We ran SevenNet-0 (machine-learned potential) on Al₉NbTaTi (Fmm2, #42) and found that its lowest optical phonon at the zone centre (negative if imaginary) is 52.38 cm⁻¹.
When MoWS₃Se (P3m1, #156) (-1.5% biaxial strain in the (0001) plane) is calculated with PBE+D3(BJ), the strain normal to the (0001) plane is 0.528 %.
We ran PBEsol+D3 on AlGaN₂ (P3m1, #156) (+1% uniaxial strain along [1-100]) and found that its hole mass (harmonic mean over directions) is 0.601 m_e.
We ran PBE on MoW₆Ta (P2/m, #10) (-2% biaxial strain in the (001) plane) and found that its volume is 15.9 Å³/atom.
We ran PET-OMat-S (machine-learned potential) on GaInBi₂O₆ (P-6m2, #187) (at 3 GPa) and found that its volume is 14.5 Å³/atom.
When Mo₃WS₂Se₆ (Cm, #8) is calculated with PBE+D3(BJ), the volume is 19.2 Å³/atom.
We ran PBE+D3(BJ) on MoWS₄ (P-6m2, #187) (+1.5% biaxial strain in the (0001) plane, other dimensions held) and found that its static dielectric constant is 12.4.
We ran vdW-DF2 on Co₆TiMgC₂ (P4/mmm, #123) (+2% uniaxial strain along [100]) (remark: doubtful: the average over energy may be far from the value at the Fermi level itself, and can even change the other way) and found that its density of states within about 0.2 eV of the Fermi level is 0.437 states/eV per atom.
We ran LDA on SnPbO₂ (P4mm, #99) and found that its computed smallest direct gap is 1.665 eV.
When Ni₆CoMn (P4/mmm, #123) (-1% uniaxial strain along [110]) is calculated with PBEsol, the mean transverse strain is 0.269 %.
When AlB2As3 (P-6m2) is calculated with optB88-vdW, the density of states within about 0.4 eV of the Fermi level is 0.285 states/eV per atom.
We ran LDA on GaHg₃N (Pm-3m, #221) and found that its volume is 20.1 Å³/atom.
We ran LDA on ZrHfO₄ (P2₁/c, #14) and found that its formation energy is -3.76 eV/atom.
We ran B3LYP on NbRbO₃ (P4mm, #99) and found that its computed smallest direct gap is 4.418 eV.
When Pd₂IrTiSi₄ (Pm, #6) is calculated with PW91, the formation energy is -0.46 eV/atom.
We ran LDA on In₃As₂Sb (I-4m2, #119) (remark: without LO-TO splitting) and found that its highest zone-center phonon is 211 cm-1.